Simulation summary

N12 run on ordered Si0.5Ge0.5SSe (P21, monoclinic) (remark: doubtful) finished: direction-averaged hole mass m_h (harmonic mean) = 1.974 mₑ